PBEsol predicts that Ba2Fe3IrAs4 (C222) has a compression modulus of 88 GPa.